{"formula": "a-InGaO (In:Ga = 3:1)", "case": "In atom (bonded to 6 O; 2.42 Å from the defect) at interstitial H (charge +1; as a hydroxyl; nearest metals In at 2.4 Å, In at 2.6 Å, Ga at 2.8 Å, In at 2.8 Å and In at 3.0 Å)", "xc": "r2SCAN meta-GGA", "remark": "not checked against measurements; a learned potential made the glass; includes a lasting rearrangement of the glass; without the cell's charged background, about 0.2 eV higher per unit of positive charge; with the core hole its sign may differ", "initial-state ΔBE(In 1s) vs. the In mean in the defect-free film [eV]": 0.32, "change in the atom's initial-state In 1s binding energy on introducing the defect [eV]": 0.20}
{"formula": "a-InZnO (In:Zn = 2:1)", "case": "In atom (bonded to 5 O; 3.88 Å from the defect) at an O vacancy holding one H (charge +1; as H on metal; the missing O was bonded to 1 In and 2 Zn; nearest metals Zn at 1.9 Å, In at 1.9 Å, Zn at 2.4 Å, In at 3.4 Å and In at 3.5 Å)", "xc": "r2SCAN meta-GGA", "remark": "not checked against measurements; a learned potential made the glass; without the cell's charged background, about 0.2 eV higher per unit of positive charge; with the core hole its sign may differ", "initial-state ΔBE(In 1s) vs. the In mean in the defect-free film [eV]": 0.20, "change in the atom's initial-state In 1s binding energy on introducing the defect [eV]": 0.02}